Calculated properties

amorphous InGaZnO4 of low density (4.75 g/cm³), Zn atom (neighbours O at 1.91, 1.94, 2.02 and 2.12 Å; nearest metal Ga at 2.81 Å; 6.9 Å from the defect) at an O vacancy holding one H (charge 0; as H on metal; the missing O was bonded to 1 Ga and 2 Zn; nearest metals Ga at 1.7 Å, Zn at 2.8 Å, Zn at 2.8 Å, In at 3.0 Å and In at 3.6 Å); HSE06 on r2SCAN geometries (remark: not checked against measurements; a learned potential made the glass; the isotropic part lacks core polarization; this form is never the stable one in HSE06); isotropic HFCC of ⁶⁷Zn: 17.3 MHz; smallest-magnitude principal value of the ⁶⁷Zn hyperfine tensor: 16.0 MHz; ⁶⁷Zn hyperfine principal value (intermediate in magnitude): 16.6 MHz; ⁶⁷Zn hyperfine coupling Azz (largest-magnitude principal value): 19.2 MHz
amorphous In-Ga-Zn oxide (In:Ga:Zn = 1:3:6), Zn atom (neighbours O at 1.90, 1.96 and 1.98 Å; nearest metal Zn at 2.69 Å; 1.9 Å from the defect) at an O vacancy holding one H (charge 0; as H on metal; the missing O was bonded to 1 Ga and 3 Zn; nearest metals Zn at 1.5 Å, Zn at 1.9 Å, Zn at 2.3 Å, Ga at 2.5 Å and In at 3.6 Å); r2SCAN (remark: not checked against measurements; a learned potential made the glass; it may ionize in a larger cell; the isotropic part lacks core polarization; this form is never the stable one in HSE06); isotropic HFCC of ⁶⁷Zn: 237 MHz; smallest-magnitude principal value of the ⁶⁷Zn hyperfine tensor: 224 MHz; ⁶⁷Zn hyperfine principal value (intermediate in magnitude): 228 MHz; ⁶⁷Zn hyperfine coupling Azz (largest-magnitude principal value): 260 MHz
amorphous gallium-zinc oxide (1:1 Ga:Zn), Zn atom (neighbours O at 1.90, 1.99, 2.01 and 2.07 Å; nearest metal Zn at 2.81 Å; 4.48 Å from the defect) at an O vacancy holding one H (charge 0; as H on metal; the missing O was bonded to 2 Ga and 1 Zn; nearest metals Ga at 1.8 Å, Ga at 1.8 Å, Ga at 3.5 Å, Zn at 3.6 Å and Zn at 3.6 Å); r2SCAN (remark: not checked against measurements; a learned potential made the glass; the isotropic part lacks core polarization; this form is never the stable one in HSE06); isotropic HFCC of ⁶⁷Zn: 15.0 MHz; smallest-magnitude principal value of the ⁶⁷Zn hyperfine tensor: 14.2 MHz; ⁶⁷Zn hyperfine principal value (intermediate in magnitude): 14.7 MHz; ⁶⁷Zn hyperfine coupling Azz (largest-magnitude principal value): 16.2 MHz
a-InGaZnO (In:Ga:Zn = 1:1:2), Zn atom (neighbours O at 1.94, 1.96 and 1.98 Å; nearest metal Zn at 2.64 Å; 1.86 Å from the defect) with the most spin in its sphere at an O vacancy with one H 2.1 Å away (charge 0; as H on metal; the missing O was bonded to 1 In, 1 Ga and 2 Zn; the metals nearest to the vacant site are Zn at 1.6 Å, Zn at 1.9 Å, In at 2.2 Å, Ga at 3.0 Å and Ga at 3.5 Å); HSE06 on r2SCAN geometries (remark: not checked against measurements; a learned potential made the glass; it may ionize in a larger cell; the isotropic part lacks core polarization; this form is never the stable one in HSE06); isotropic HFCC of ⁶⁷Zn: 261 MHz; smallest-magnitude principal value of the ⁶⁷Zn hyperfine tensor: 250 MHz; ⁶⁷Zn hyperfine principal value (intermediate in magnitude): 251 MHz; ⁶⁷Zn hyperfine coupling Azz (largest-magnitude principal value): 283 MHz